| Crystal | Case | Functional | Remark | Result |
|---|---|---|---|---|
| bare (0001) face of ruthenium | reaction Ru(tmm)(CO)3 → Ru(tmm)(CO)2* + CO* (Ru(tmm)(CO)3 = tricarbonyl(trimethylenemethane)ruthenium) at a full inhibitor layer of ethanol (bound by EtOH → C2H5O* + ½ H2; 5.7 per nm²), A = 1.57 nm² per cell | r2SCAN+rVV10 | not checked against measurements; the inhibitors move aside, over an unknown barrier | E(adsorbed products) − E(separated reactants) -1.72 eV |
| elementary step cyclo[CH(O)CH2CH2CHCHCH2CH2CH]* → cyclo[CCH2CH2CH(O)CHCH2CH2CH]* + H* on the Rh(111) surface | - | optB88-vdW//rev-vdW-DF2 | not checked against measurements | ΔE_rxn (species adsorbed separately) -0.27 eV |
| the reaction Si3H8* → SiH3SiH2* + SiH3* on Si-terminated C54-TiSi2(111) precovered with 8.8 Br per nm² | 1.36 nm² cell | r2SCAN+rVV10//rev-vdW-DF2 | not checked against measurements; the surface itself rearranges; the layer rearranges into a lower form than its reference; it may split as it lands; the layer rearranges into a higher form than its reference, and a lower one may exist; an adsorbed state may be short-lived; the layer has a lower arrangement that the search missed; the search may have missed a lower arrangement of the layer; may include a further rebuilding of the surface; the layer is metastable | ΔE_rxn (species adsorbed separately) 1.23 eV |
| bare W(110) | reaction ZrCl4 → ZrCl3* + Cl* at a full inhibitor layer of (dimethylamino)trimethylsilane (bound by SiMe3(NMe2) → SiC5H14N* + ½ H2; 2.0 per nm²), 1.48 nm² cell | optB88-vdW//r2SCAN+rVV10 | not checked against measurements; the inhibitors move aside, over an unknown barrier | E(adsorbed products) − E(separated reactants) -2.09 eV |
| reaction Ir(EtCp)* → Ir(cyclo[C(CHCH3)CHCHCHCH])* + H* on Ir(211) | - | RPBE//rev-vdW-DF2 | this method puts whole depositions too far uphill | ΔE_rxn (species adsorbed separately) -0.71 eV |
| conversion of surface-bound Al(CH3)3 and MoCl5 into surface-bound Al(CH3)3Cl and MoCl4 on Mo(110) | - | rev-vdW-DF2 | this method puts whole depositions too far uphill; a pose with a barely broken bond is lower | ΔE_rxn (species adsorbed separately) -0.16 eV |
| bare (111) face of copper | reaction [C4H9S]* + HfCpCl3 → Cl* + [C4H9S]Hf(C5H5)Cl2 (HfCpCl3 = trichloro(cyclopentadienyl)hafnium) at a full inhibitor layer of butanethiol (bound by BuSH → C4H9S* + ½ H2; 6.1 per nm²), less one molecule per cell,, A = 1.48 nm² per cell | optB88-vdW//r2SCAN+rVV10 | not checked against measurements | reaction energy to the fully separated products, referenced to the separated reactants 0.70 eV |
| amorphous SiO2 with 4.1 OH per nm² | reaction [C2H3O2]* + HfCp2Me2 → Me* + [C2H3O2]Hf(C5H5)2Me (HfCp2Me2 = bis(cyclopentadienyl)dimethylhafnium) at a full inhibitor layer of acetic acid (bound by AcOH + OH* → C2H3O2* + H2O; 3.4 per nm²), 1.45 nm² cell | rev-vdW-DF2//r2SCAN+rVV10 | not checked against measurements; one patch of a glass that a learned potential made; the slab has a lower form | E(adsorbed products) − E(separated reactants) -1.66 eV |
| Si3N4 in the amorphous state | reaction Si-N + HF → Si-F + H-N of one molecule with one Si-N bond, site-averaged over 3 representative bonds | rev-vdW-DF2 on r2SCAN+rVV10 geometries | the same calculation in r2SCAN+rVV10 missed its lab check on reaction energies; a learned potential made the glass; many such bonds gave no path; at some sites the attacked bond doesn't fully break | Δ_rE relative to the infinitely separated molecule and glass, negative if exoergic 0.17 eV |
| bare monoclinic HfO2(-111) | etch step PF3(g) → F (on 1 Hf) + PF2 (on 2 Hf and 1 O) (PF3 breaking its P-F bond), 1.31 nm² cell | HSE06-D3(BJ)//r2SCAN+rVV10 | not checked against measurements | product energy with respect to the separated reactants -1.41 eV |
| surface reaction SiCl2I2* → SiClI2* + Cl* on the Ni-terminated δ-Ni2Si(100) surface (axes b < a < c) | - | r2SCAN+rVV10//rev-vdW-DF2 | not checked against measurements; a bond is so stretched that an adsorbate may be little more than its pieces | ΔE_rxn (species adsorbed separately) -1.64 eV |
| otherwise H-saturated Si(001)(2×1) containing rebonded SB steps | reaction GeCl2(g) → GeCl2* (addition to dangling bonds; the Ge atom bridges the two sites) at two neighbouring rebonded atoms at a step's foot (bare Si and bare Si), A = 4.73 nm² per surface cell | RPBE//r2SCAN+rVV10 | not checked against measurements; other bonds change too | E_rxn (product vs. separated reactants) -1.23 eV |